DFT results

Calculations on tetragonal perovskite BaPbO3 with SevenNet-l3i5+D3(BJ) (machine-learned potential) yield a frequency of the highest optical mode at Γ in the computed cell of 547.0 cm^-1.
Calculations on ordered Mg0.75Zn0.25O (#221) with LDA yield an atomic volume of 9.2 Å³ per atom.
Calculations on As1 Mg1 Sb1 Sn1 (#160) with LDA yield an atomic volume of 30.0 Å³ per atom.
With r²SCAN, we obtain for B2 Ga1 N1 P2 (#156) an atomic volume of 11.8 Å³ per atom.
Calculations on In1 O6 Pb2 Ta1 (#123) with r2SCANh yield a calculated band gap of 2.69 eV.
With PBEsol, we obtain for K1 Nb1 O6 Y2 (#146) an electron effective mass of 3.65 m_0.
With LDA, we obtain for Cd2 In1 O6 Sb1 (#146) a hole conductivity effective mass (directional harmonic mean) of 2.214 m_0.
Calculations on stannite Cu2CdSnSe4 (I-42m) (-2.4% biaxial strain in the (100) plane) with r²SCAN yield an energy relative to the unstrained structure of 5.516 meV/atom and a mean in-plane normal stress in the tension-positive convention of -1.532 GPa.
With HSE06, we obtain for In4 N1 Sb3 (#25) (remark: doubtful: the k-mesh, or the interpolation on it, may be too coarse) a DOS within ~0.4 eV of EF of 0.093 states/eV per atom.
Calculations on CdSn2IBr5 (Cm) with DSH yield a calculated band gap of 3.74 eV.
With PBEsol, we obtain for Ge2 P3 Sb1 Zn2 (#5) (using the Zn2Ge2P3As cell parameters) (remark: doubtful) a direction-averaged optical dielectric constant of 14.29 and a n_avg (long-wavelength limit, mean over directions) of 3.781.
Calculations on Be4 Mg2 S3 Se3 (#156) with PBEsol (remark: without LO-TO splitting) yield a maximum zone-center phonon frequency (no LO-TO splitting) of 626 cm^-1.
Calculations on As4 Ge1 Mg2 Sn1 (#82) with PBEsol+D3(BJ) (remark: doubtful: it includes the strain energy of another functional's geometry) yield a formation energy per atom of -0.20 eV atom⁻¹.
With r2SCAN+SOC, we obtain for Y3Zn2Ga (P4/mmm) a formation energy per atom of -0.50 eV atom⁻¹.
With r²SCAN, we obtain for Ce1 Fe1 Ge3 (#107) (under 7.5 GPa) (remark: doubtful: the average over energy may be far from the value at the Fermi level itself, and can even change the other way) a DOS within ~0.2 eV of EF of 0.731 states/eV per atom.
With RPA@r2SCAN, we obtain for ordered NbW0.5Mo0.5 (#216) a formation energy per atom of -0.07 eV atom⁻¹.